{"compound": "monoclinic HfO2", "space_group": "P21/c", "system": "interstitial O, charge +1, spin 1/2, about C1 symmetry, nucleus: Hf with 7 O at 2.04 to 2.29 Å, 3.58 Å from the atom with the most spin", "method": "HSE", "remark": "the isotropic part lacks core polarization", "smallest-magnitude principal value of the ¹⁷⁷Hf hyperfine tensor [MHz]": -4.70, "hafnium-177 hyperfine interaction tensor eigenvalue with the middle absolute value [MHz]": -4.83, "¹⁷⁷Hf HFC principal value A_ii (greatest in magnitude) [MHz]": -5.00}